Simulation summary

Compound; Space group; System; Theory; Remark; Result
NiAs-type molybdenum mononitride; -; -; PBE; doubtful; mean carrier speed at the Fermi energy 3.587 10⁵ m/s
monoclinic Cu₂NCl; #5; in the unit cell of Cu₂NBr; PBE+D3; -; mean carrier speed at the Fermi energy 2.128 10⁵ m/s
NaCl-type cadmium telluride; -; (001) in-plane biaxial strain of +0.5%; r²SCAN; -; "mean carrier speed at the Fermi energy 4.530 10⁵ m/s; strain energy 0.424 meV per atom; mean in-plane stress σ∥ (positive = tensile) 0.499 GPa"
ScHfCu2; Pm; -; PBEsol; -; mean carrier speed at the Fermi energy 2.381 10⁵ m/s
rhombohedral Al₂PAs; #166; -; LDA; doubtful; mean carrier speed at the Fermi energy 8.002 10⁵ m/s
PbZnTe2; R-3m; on the lattice of PbCdTe2; PBEsol; -; mean carrier speed at the Fermi energy 5.264 10⁵ m/s
bcc gold; -; -; MS2; -; "mean carrier speed at the Fermi energy 14.30 10⁵ m/s; C11 169.7 GPa; C12 178.8 GPa; C44 72.71 GPa"
cubic V₂MoRu; #225; at p = 4.5 GPa; WC; doubtful; mean carrier speed at the Fermi energy 3.145 10⁵ m/s
trigonal Pb₃Si; #156; -; PBE+D3; doubtful; mean carrier speed at the Fermi energy 4.303 10⁵ m/s
hexagonal Ti₂SiGe; #187; (112̄0) in-plane biaxial strain of +2%; rSCAN; -; "mean carrier speed at the Fermi energy 3.724 10⁵ m/s; strain energy 7.848 meV per atom; mean in-plane stress σ∥ (positive = tensile) 3.110 GPa"
W; P63/mmc; -; PBE; doubtful; mean carrier speed at the Fermi energy 5.099 10⁵ m/s
L12-ordered Cu₃Ag; -; (001) in-plane biaxial strain of +1%; rVV10; doubtful; mean carrier speed at the Fermi energy 8.559 10⁵ m/s
L12 CuNi₃; -; at p = 6 GPa; PBEsol; -; "mean carrier speed at the Fermi energy 2.718 10⁵ m/s; maximum site-projected spin moment 0.477 Bohr magnetons"
hcp iridium; -; (0001) in-plane biaxial strain of +1%; AM05+SOC; doubtful; mean carrier speed at the Fermi energy 4.628 10⁵ m/s
hexagonal tungsten carbide; #186; in the unit cell of WN; PBE; -; mean carrier speed at the Fermi energy 3.803 10⁵ m/s
L11 NiCu; -; (0001) in-plane biaxial strain of -1.2%; LDA; -; mean carrier speed at the Fermi energy 3.668 10⁵ m/s
orthorhombic La₃Sc; #44; -; SCAN; -; mean carrier speed at the Fermi energy 1.959 10⁵ m/s
rocksalt tin monophosphide; #225; -; PBEsol; -; "mean carrier speed at the Fermi energy 13.62 10⁵ m/s; Hill-averaged shear modulus GH 46.18 GPa; Young's modulus (Voigt–Reuss–Hill average) 116.8 GPa; C11 185.4 GPa; C12 31.47 GPa; C44 32.38 GPa"
cubic Ir₃In; #221; -; r²SCAN; doubtful; mean carrier speed at the Fermi energy 3.320 10⁵ m/s
hcp platinum; #194; -; PBE+SOC; -; mean carrier speed at the Fermi energy 3.456 10⁵ m/s
tetragonal GePb₃; #115; at p = 3 GPa; PBEsol; doubtful; mean carrier speed at the Fermi energy 6.324 10⁵ m/s
hexagonal TiWN₂; #187; at p = 4 GPa; LDA+SOC; -; mean carrier speed at the Fermi energy 2.291 10⁵ m/s
Heusler MnFe2Al; Fm-3m; on the lattice of VFe2Al; PBEsol; -; "mean carrier speed at the Fermi energy 1.228 10⁵ m/s; maximum site-projected spin moment 2.259 Bohr magnetons"
hexagonal tantalum nitride; #186; -; r2SCAN+SOC; doubtful; mean carrier speed at the Fermi energy 2.750 10⁵ m/s